Computed values

formula	system	theory	remark	result
corundum (Al2O3)	H_i-C_O, defect charge 0, C1 point symmetry	HSE06 at r²SCAN's lattice	-	d(H–C) at the defect 1.086 angstrom
amorphous indium gallium zinc oxide with an atomic ratio of In:Ga:Zn = 1:1:4	Zn atom (bonded to 4 O; 2.06 Å from the defect) at an O vacancy holding one H (charge +1; as H on metal; the missing O was bonded to 4 Zn; nearest metals Zn at 2.1 Å, Zn at 2.3 Å, Zn at 2.4 Å, Zn at 2.6 Å and Zn at 3.3 Å)	LAK on r²SCAN geometries	such values missed their lab check; a learned potential made the glass; includes a lasting rearrangement of the glass	C_Q(⁶⁷Zn) 21.8 MHz